Simulation summary

compound; symmetry; functional; remark; mixing energy relative to TaAsSe and NbAsSe in the Immm structure [meV/atom]
Ta3NbAs4Se4; C2; AM05; doubtful: it includes the strain energy of another functional's geometry; -1.494